Calculated properties

Compound; Symmetry; Theory; Result
monoclinic GaMn8Ti3; Cm, #8; r2SCAN meta-GGA; "shear modulus 75.4 GPa; Young's modulus 167 GPa; Poisson ratio 0.11; density 6.42 g/cm³; hydrostatic bulk modulus 71.3 GPa; universal anisotropy index 0.10"
monoclinic Ca2Rb2S6U; C2/m, #12; r2SCAN+rVV10 shifted to the HSE06 gap; "refractive index at long wavelengths 2.13; electronic permittivity 4.52; refractive index at 589 nm 2.28; birefringence at long wavelengths 0.107; birefringence at 589 nm 0.158; onset of direct absorption at 1 per μm 2.90 eV"